Calculated properties

| Formula | Case | Theory | Remark | Result |
|---|---|---|---|---|
| reaction SiH3Cl* → SiH2Cl* + H* on Si-terminated CoSi2(111) precovered with 5.4 SiCl per nm² | 1.12 nm² cell | optB88-vdW//rev-vdW-DF2 | the same calculation in rev-vdW-DF2 missed its lab check on clean surfaces' barriers; any barrier to entering the layer is left out; DFT didn't follow the whole path | apparent activation energy relative to the gas-phase reactant 0.25 eV |
| second transition state in the aqueous oxidation of the Si-H bond of Si(OSiH3)(SiH3)(OH)-H (a cluster model of silicon with oxygen) by H2O2 | 3 further explicit waters, etchant at 1 mol/L, multistep oxidation; at this point: H-O forms, Si-H breaks, O-O breaks and H transfer | B3LYP-D4/C-PCM | - | length of the Si–H bond to the leaving group 1.606 Å; imag. freq. (abs. value) 650 cm⁻¹ |